methylated amorphous SiO2 with 2.8 Si-CH3/nm² and 1.4 OH/nm² (model of SiOCH), bis(cyclopentadienyl)dihydridomolybdenum adsorbed, 1.45 nm² supercell by r2SCAN+rVV10 (remark: one patch of a glass that a learned potential made; the slab may have a lower form) => shortest distance from the molecule's Mo to the surface's H 2.61 angstrom, q_Bader of the adsorbed molecule 0.08 e
the reaction Ru(EtCp)(dmpd)* + O* → Ru(cyclo[C(CHCH3)CHCHCHCH])(dmpd)* + OH* on Ru(0001), dmpd: 2,4-dimethylpentadienyl by RPBE//rev-vdW-DF2 (remark: an adsorbed state has a lower form, perhaps behind a barrier; no saddle, and the path may rise further) => ΔE_max of the proposed path vs. separately adsorbed reactants 1.40 eV
amorphous In-Ga-Zn oxide (In:Ga:Zn = 4:2:3), In atom (with a share of the trapped electrons; neighbours O at 2.13, 2.31, 2.35 and 2.35 Å; nearest metal Zn at 2.99 Å; 1.78 Å from the defect) at an O vacancy (charge 0; the missing O was bonded to 3 In and 1 Zn; nearest metals In at 1.8 Å, Zn at 1.8 Å, In at 2.5 Å, In at 3.1 Å and Zn at 3.6 Å) by LAK ΔSCF on r2SCAN geometries (remark: not checked against measurements; a learned potential made the glass) => In 3d XPS binding energy shift vs. the mean over In atoms in the defect-free film -0.19 eV
WF6 on pristine cubic (bixbyite) Y2O3(111), non-dissociative adsorption, θ = 0.52 nm⁻² by rev-vdW-DF2//r2SCAN+rVV10 (remark: not checked against measurements) => adsorption energy, defined as E(adsorbate/surface) − E(surface) − E(free adsorbate) -2.74 eV
BO(OH) → B(OH) + O (gas phase) by CCSD(T)//ωB97X-D3(BJ) (remark: not checked against measurements) => D_0 7.57 eV
homogeneous gas reaction in which Pt(CH3)2(CO)2 and AlCl3 swap ligands to yield Pt(CH3)Cl(CO)2 and Al(CH3)Cl2 by transition-state theory with Eckart tunneling on PW6B95-D3(BJ)//ωB97X-D3(BJ) (remark: not checked against measurements; overstated, as the saddle lies below the reactants) => log10(k_∞/cm³ molecule⁻¹ s⁻¹) at 100 °C -16.4, log10(k_∞/cm³ molecule⁻¹ s⁻¹) at 200 °C -16.2, log10(k_∞/cm³ molecule⁻¹ s⁻¹) at 300 °C -16.1, log10(k_∞/cm³ molecule⁻¹ s⁻¹) at 400 °C -15.9
(0001) face of beta-Si3N4 carrying 6.0 NH2 and 6.0 NH groups per square nanometer, etch step (*N)2(*NH)Sn(NH2) + HF(g) + H2O(g) → (*N)2(*NH)SnF + H2O(g) + NH3(g) (HF replacing NH2, with H2O as the proton's relay; Sn in place of the reacting Si atom), 1.50 nm² surface cell by transition-state theory on HSE06-D3(BJ)//r2SCAN+rVV10 with a CCSD(T) cluster correction (remark: r2SCAN+rVV10 missed its lab check on barriers; the products lie above the transition state) => log10 of the rate constant of crossing the barrier in s⁻¹ (from an intermediate, 25 °C) 5.8, log10 of the rate constant of crossing the barrier in s⁻¹ (from an intermediate, 250 °C) 8.8, log10 of the rate constant of crossing the barrier in s⁻¹ (from an intermediate, 600 °C) 10.3
Si2N2O in Cmc21, Ti on Si's site, charge -2, spin 1, about C1 symmetry by r2SCAN on HSE06 geometries (remark: this charge is never the stable one; the ground state is unsure) => N↑ − N↓ summed over all N atoms 0.21 electrons, N↑ − N↓ summed over all O atoms 0.06 electrons, N↑ − N↓ summed over all Si atoms 0.14 electrons, N↑ − N↓ summed over all Ti atoms 1.58 electrons
aqueous [Cu(CH4N2O)(H2O)2]⁺ ion, distorted T-shaped, singlet, ligand bound by 1 carbonyl O; ligand, in any protonation state: urea by ωB97M-V/SMD//B3LYP-D4 with no outer waters => Wiberg bond order from Cu to the ligand's carbonyl O 0.22, min. Cu–O(aqua) Wiberg bond order (WBO) 0.06, largest Cu–water Wiberg bond order 0.17
Cu at the Ru(0001)/Si-terminated 3C-SiC(111) coincidence interface, area per solute 0.76 nm², supercell with 4:3 surface cells, rotation angle 30°, in-plane strains in SiC of 1.4% and 1.4% by DFT-r2SCAN (remark: this method missed its lab check; an idealized interface, with no sites tried inside the SiC) => Δ(2γ_int) per solute atom in the Rice-Wang model, solute on the Ru fracture surface (negative = embrittling) -0.19 eV, change in work of separation per unit area (solute on the Ru fracture surface) -0.04 J m-2
free-standing Hf0.5Zr0.5O2 slab (parent phase: monoclinic P21/c, orientation: (110), cation layers: 12), alternating Hf/Zr atomic layers, clean surfaces by LDA on r2SCAN+rVV10 geometries (remark: not checked against measurements) => surface energy per unit area (mean of both faces) 1.64 J m-2, ΔE vs. bulk monoclinic (P21/c) 326.6 meV per cation, energy of the uncleaved crystal above the bulk monoclinic phase (space group P21/c) 0.3 meV per cation, size of the vacuum-level shift from one face to the other 0.08 eV
amorphous In-Ga-Zn-O (In:Ga:Zn = 1:1:2), O atom (neighbours Ga at 1.82 Å (which has 4 O), Zn at 1.92 Å (4 O), Zn at 1.95 Å (3 O); 3.47 Å from the defect) at an O vacancy (charge 0; the missing O was bonded to 2 In and 2 Zn; nearest metals Zn at 1.7 Å, In at 2.2 Å, In at 2.6 Å, Zn at 3.0 Å and Ga at 3.1 Å) by r2SCAN ΔSCF (remark: not checked against measurements; a learned potential made the glass) => O 1s XPS binding energy shift vs. the mean over O atoms in the defect-free film -0.58 eV
amorphous In-Ga-Zn oxide (In:Ga:Zn = 5:1:6), In atom (bonded to 6 O; to 5 O without the defect; 2.95 Å from the defect) at an O vacancy (charge +2; the missing O was bonded to 3 In and 1 Zn; nearest metals In at 2.4 Å, In at 2.5 Å, Zn at 2.7 Å, In at 2.9 Å and Zn at 3.1 Å) by LAK on r2SCAN geometries (remark: such values missed their lab check, which had only other elements; a learned potential made the glass; the sign means little, as η is near 1) => ¹¹⁵In quadrupolar coupling constant C_Q 291 MHz
amorphous In-Ga-Zn oxide (In:Ga:Zn = 2:1:3), Zn atom (bonded to 3 O and 1 H; to 4 O without the defect; 2.01 Å from the defect) at an O vacancy holding one H (charge +1; as H on metal; the missing O was bonded to 1 In, 1 Ga and 2 Zn; nearest metals Ga at 1.8 Å, Zn at 2.0 Å, Zn at 2.4 Å, In at 2.6 Å and Zn at 3.5 Å) by HSE06 on r2SCAN geometries (remark: such values missed their lab check; a learned potential made the glass) => C_Q(⁶⁷Zn) 29.4 MHz
N dangling bond (backed by three Ga) near the interface of SiO2 on the polar faces of GaN, 0.9 Å into the GaN from interface 2, the N face, (000-1), of GaN against SiO2, total charge 0, reaction: N• + H2 → N-H + H by RPBE (remark: one path at one site in one model; not checked against measurements) => relative energy of the initial state (zero: separated neutral dangling bond and H2 gas molecule) 0.20 eV, final-state energy relative to the isolated neutral dangling bond and gas-phase H2 -0.02 eV, reaction energy at infinite separation of reactants and products -0.12 eV
rocksalt TiC by r2SCAN+rVV10//rev-vdW-DF2 (remark: not checked against measurements) => formation enthalpy at 298 K including harmonic vibrational contributions -1.046 eV atom⁻¹
hydroxylated monoclinic ZrO2(-111) with 4.5 bridging OH nm⁻², reaction [C5H13O2Si]* + HfCl4 → Cl* + [C5H13O2Si]HfCl3* at a full inhibitor layer of trimethoxy(propyl)silane (bound by Si(nPr)(OMe)3 + H* → SiC5H13O2* + CH4O; 2.3 per nm²), less one molecule per cell,, 1.33 nm² supercell by HSE06-D3(BJ)//r2SCAN+rVV10 (remark: not checked against measurements; other bonds change too) => adsorbed-product state energy with respect to the isolated reactants -1.35 eV
amorphous HfO2 with 6.7 OH/nm², reaction [C2H3O2]* + Hf(OtBu)4 → OtBu* + [C2H3O2]Hf(OtBu)3* (Hf(OtBu)4 = tetrakis(tert-butoxo)hafnium) at a full inhibitor layer of acetic acid (bound by AcOH + OH* → C2H3O2* + H2O; 6.7 per nm²), less one molecule per cell,, 1.19 nm² supercell by ωB97M-V//r2SCAN+rVV10 (remark: not checked against measurements; from a constrained structure, not a true saddle; one patch of a glass that a learned potential made; other bonds change too) => energy of the transition state with respect to the separated reactants 0.24 eV
aqueous half-reaction [Cu(SO4)2(H2O)4]²⁻ + e⁻ ⇌ [Cu(SO4)2]³⁻ + 4 H2O, ligand, in any protonation state: sulfate by LC-ωPBE-D3(BJ)/SMD//B3LYP-D4 with no outer waters and a literature proton hydration energy (remark: the same calculation in ωB97M-V/SMD missed its lab check; the method's mean absolute error on like measurements is 0.44 V) => standard half-cell reduction potential versus SHE 0.37 V
oxidative addition reaction IrCl(CO)2 + H2 → IrH2Cl(CO)2 in the gas phase by transition-state theory with Eckart tunneling on ωB97M-V//ωB97X-D3(BJ) (remark: this method missed its lab check on rates; overstated, as the saddle lies below the reactants; may be far slower at low pressure) => log10(k_∞/cm³ molecule⁻¹ s⁻¹) at 100 °C -8.8, log10(k_∞/cm³ molecule⁻¹ s⁻¹) at 200 °C -9.0, log10(k_∞/cm³ molecule⁻¹ s⁻¹) at 300 °C -9.2, log10(k_∞/cm³ molecule⁻¹ s⁻¹) at 400 °C -9.5
ZnGaInO4 in P2/m, No. 10, O_i-Hf_In associate, row-ordered Ga/Zn, charge state 0, S = 1/2, at the In site coordinated by 6 O (average distance 2.19 Å), approximately Cs symmetry by r2SCAN on HSE06 geometries (remark: this charge is never the stable one) => N↑ − N↓ summed over all Ga atoms 0.00 electrons, N↑ − N↓ summed over all Hf atoms -0.02 electrons, N↑ − N↓ summed over all In atoms -0.01 electrons, N↑ − N↓ summed over all O atoms 1.02 electrons, N↑ − N↓ summed over all Zn atoms 0.00 electrons
bare W(110), Hf(NO3)4 adsorbed on a full inhibitor layer of aniline (bound by aniline → C6H6N* + ½ H2; 2.0 per nm²), less one molecule per cell,, 1.48 nm² cell by transition-state theory on r2SCAN+rVV10 (remark: not checked against measurements; the adsorbed precursor is ionized, so this holds only at about one per cell; with estimated vibrations) => Arrhenius parameter E_a of molecular desorption at 250 °C 0.75 eV, log10 of the frequency factor for molecular desorption in s⁻¹ at 250 °C 17.7, log10 of the first-order rate constant for molecular desorption in s⁻¹ at 150 °C 8.8, log10 of the first-order rate constant for molecular desorption in s⁻¹ at 250 °C 10.5, log10 of the first-order rate constant for molecular desorption in s⁻¹ at 350 °C 11.6
gas-phase reaction MnCp(CO)2(PEt3) → MnCp(CO)(PEt3) + CO by a collision-limit estimate on r2SCAN-D4//PBE0-D3(BJ) (remark: not checked against measurements; the functionals disagree widely) => log10 of the upper-bound first-order rate constant (s⁻¹) in the high-pressure limit at 200 °C -6.5, log10 of the upper-bound first-order rate constant (s⁻¹) in the high-pressure limit at 300 °C -1.9, log10 of the upper-bound first-order rate constant (s⁻¹) in the high-pressure limit at 400 °C 1.3
bare Rh(111) surface, C atom (in C4H12N2Si; bonded to 3 H and N; one of 4 alike) of reacted SiH2(NMe2)2 (split into C4H12N2Si (on Rh) and 2 × H (on Rh)), surface coverage 1.01 nm⁻² by r2SCAN+rVV10 (remark: other products may be lower) => shortest C-H bond distance 1.09 angstrom, longest C–H bond length 1.10 angstrom, C-N bond distance 1.45 angstrom, vertical offset Δz from the highest non-H atom of the pre-adsorption surface 4.7 angstrom
an isolated pair of neutral Sn and Ir atoms, lowest electronic state found by scalar-relativistic r2SCAN => ΔE from the lowest to the next-lowest electronic configuration found at R = 0.4 Å 0.42 eV, ΔE from the lowest to the next-lowest electronic configuration found at R = 0.45 Å 0.77 eV, ΔE from the lowest to the next-lowest electronic configuration found at R = 0.5 Å 0.83 eV, ΔE from the lowest to the next-lowest electronic configuration found at R = 0.9 Å 0.93 eV, ΔE from the lowest to the next-lowest electronic configuration found at R = 1 Å 0.31 eV, ΔE from the lowest to the next-lowest electronic configuration found at R = 1.1 Å 0.47 eV
the reaction Hf(N(CH3)2)2N* + H* → Hf(N(CH3)2)N* + HN(CH3)2* on Hf/N-terminated HfN(100) by optB88-vdW//rev-vdW-DF2 (remark: the same calculation in rev-vdW-DF2 missed its lab check; the program warned about an electronic state; the saddle is only one stage's, and another may be higher; a much lower path may exist; DFT didn't follow the whole path) => activation energy E_a (reference: reactants adsorbed separately) 2.60 eV
cyclo[CCHCH(O)CHCH]_ads → cyclo[CCCH(O)CHCH]_ads + H_ads at the iridium (211) surface by harmonic transition-state theory on rev-vdW-DF2 (remark: this method missed its lab check on barriers) => 200 °C forward rate constant, log10(k/s⁻¹) 7.2, 300 °C forward rate constant, log10(k/s⁻¹) 8.3, 400 °C forward rate constant, log10(k/s⁻¹) 9.1, common logarithm of the rate constant of the back reaction in s⁻¹ per site, at 300 °C and unit coverages 4.5
isolated B⁰–Zr⁰ atom pair, lowest electronic state found, classical scattering, repulsive part of the potential, vs. center-of-mass energy by scalar-relativistic r2SCAN (remark: not checked against measurements) => transport cross section at 100 eV 2.39 Å², transport cross section at 300 eV 1.34 Å², transport cross section at 1000 eV 0.601 Å², transport cross section at 3000 eV 0.252 Å²
amorphous Ga-Zn-O with Ga:Zn = 1:5, Ga atom (neighbours O at 1.84, 1.85 and 1.87 Å; nearest metal Zn at 2.67 Å; 2.77 Å from the defect) with the most spin in its sphere at an O vacancy holding one H (charge 0; as H on metal; the missing O was bonded to 1 Ga and 2 Zn; nearest metals Zn at 1.8 Å, Zn at 2.1 Å, Zn at 2.7 Å, Zn at 2.8 Å and Ga at 2.8 Å) by HSE06 on r2SCAN geometries (remark: not checked against measurements; a learned potential made the glass; the structure isn't a minimum in HSE06; this method's Ga and In couplings were 30 to 70% too small in two measured radicals; the isotropic part lacks core polarization; this form is never the stable one in HSE06) => a_iso for ⁶⁹Ga 1118 MHz, ⁶⁹Ga principal HFCC (smallest in magnitude) 1061 MHz, intermediate-magnitude principal value of the ⁶⁹Ga hyperfine tensor 1069 MHz, largest-magnitude principal value of the ⁶⁹Ga hyperfine tensor 1223 MHz
clean C54-TiSi2(001) surface, reaction Hf(NMe2)4 → Hf(NMe2)3* + NMe2* (Hf(NMe2)4 = tetrakis(dimethylamido)hafnium) at a full inhibitor layer of aniline (bound by aniline → C6H6N* + H*; 4.5 per nm²), cell footprint 1.57 nm², gas pressure set to 10 Pa by transition-state theory on r2SCAN+rVV10 (remark: not checked against measurements; from a constrained structure, not a true saddle; other bonds change too; the slab has a lower form; with estimated vibrations) => log10 of the prefactor of the reaction from the adsorbed state in s⁻¹ at 250 °C 8.1, log10 of the first-order rate constant for reaction of the adsorbed species, in s⁻¹, at 250 °C -37.4
cubic GaP, interstitial Si diffusion, path: the lowest for long-range travel, charge +2 by DFT-r2SCAN (remark: a rival form or path lies close; not checked against measurements) => migration volume (positive if pressure raises the barrier) -0.9 Å³, biaxial strain sensitivity of the activation energy for migration, (001) plane, tension positive, signed minimum over orientations -12 meV/%, strain derivative of the migration barrier for biaxial strain in the (001) plane (tensile positive), maximum over orientations 41 meV/%, minimum strain derivative of the migration barrier over orientations, uniaxial stress along [110] (tensile strain positive) -91 meV/%, upper limit over orientations of the slope of hopping barrier versus tensile strain, uniaxial loading along [110] 79 meV/%
reaction N2H4* → 2 NH2* on Mo(110) precovered with 1.7 PhEt per nm², 1.75 nm² cell, PhEt: ethylbenzene by r2SCAN+rVV10//rev-vdW-DF2 (remark: the same calculation in rev-vdW-DF2 missed its lab check on clean surfaces' barriers; the search may have missed a lower arrangement of the layer; any barrier to entering the layer is left out) => E_TS − E(gas-phase reactant) -0.99 eV